First-principles data

Calculations on the recoil ejection of F from the surface of rearranged form of fluorinated β-Ga2O3(010), with terminal F and bridging F (kick along the outward normal to the F atom, which has 1 F-Ga bond to the surface and is outermost, 1.37 nm² cell at 0 K) with RPBE on r2SCAN geometries (remark: not checked against measurements) yield a rigid dissociation energy for loss of neutral F (no atoms relaxed) of 4.95 eV.